DFT results

Crystal, Symmetry, Case, Theory, Remark, Result
4H-SiC, P6₃mc, "K_C defect, on the 2b lattice site, (x, y, z) = (1/3, 2/3, 0.44)", DD-RSH-CAM, further charges may be stable, zero-phonon line energy E_ZPL for capture of a hole by the defect with charge +1 1.73 eV; Franck–Condon relaxation energy on hole trapping by the +1 charge state 0.20 eV; average phonon energy ⟨ħω⟩ for hole trapping at a defect of charge +1 86 meV; Huang–Rhys factor (lower bound) for hole capture in the +1 charge state 2.4; classical activation energy for non-radiative capture of a hole by the defect with charge +1 2.85 eV; luminescence peak if a centre of charge +1 captures a hole radiatively 1.53 eV
MgZn3O4, Pmn21, interstitial O, r2SCAN with HSE06 band edges, -, zero-phonon line for electron capture in charge state +1 2.35 eV; relaxation energy for electron capture in charge state +1 0.72 eV; avg. phonon energy (e⁻ capture at q = +1) 98 meV; lower limit on the Huang–Rhys factor for electron capture by a center of charge +1 7.4; classical barrier for nonradiative electron capture in the +1 charge state 0.92 eV; luminescence band maximum for radiative capture of an electron by the defect with charge +1 1.63 eV